DFT results

VASP (PBE) gives Si(111) terminated with 2/3 H and 1/3 Br under +0.5% strain a grafting reaction energy of -0.245 eV per site, an ionization energy of 5.11 eV and an EA of 4.57 eV.